Calculated properties

## Ca2GeS3 (C2/c)
PBEsol results
onset of the high-absorption region (α ≥ 10/μm): 2.129 eV
reflectance R at λ = 589 nm: 36.47 %
refractive index n (λ = 589 nm): 4.019
optical constant k at λ = 589 nm: 0.338
refractive index n (λ = 193 nm): 1.389
optical constant k at λ = 193 nm: 1.786

## Cs3TaO2S2 (Imm2)
DSH results
calculated band-gap energy: 5.59 eV